First-principles data

We ran r2SCAN on K2ZrO3 (space group Cmcm) and found that its vertical energy spacing from the valence band edge to the next band below is 0.32 eV, its smallest splitting between the lowest and next conduction bands near the conduction band minimum is 0.89 eV and its minimum splitting between the top two valence bands near the VBM is 0.12 eV. When AgCsCl2 (space group P4/nmm) is calculated with r2SCAN, the vertical energy spacing from the valence band edge to the next band below is 0.00 eV, the smallest splitting between the lowest and next conduction bands near the conduction band minimum is 0.83 eV, the minimum splitting between the top two valence bands near the VBM is 0.00 eV, the absolute CBM offset between spin channels is 0.00 eV and the abs(Ev↑ − Ev↓) is 0.00 eV. We ran r2SCAN on Zn2Mg3O5 (space group I4/mmm) and found that its vertical energy spacing from the valence band edge to the next band below is 0.00 eV, its smallest splitting between the lowest and next conduction bands near the conduction band minimum is 2.02 eV and its minimum splitting between the top two valence bands near the VBM is 0.00 eV. When CuCsCl2 (space group Cmcm) is calculated with r²SCAN+rVV10, the vertical energy spacing from the valence band edge to the next band below is 0.11 eV, the smallest splitting between the lowest and next conduction bands near the conduction band minimum is 1.21 eV, the minimum splitting between the top two valence bands near the VBM is 0.02 eV, the absolute CBM offset between spin channels is 0.00 eV and the abs(Ev↑ − Ev↓) is 0.00 eV.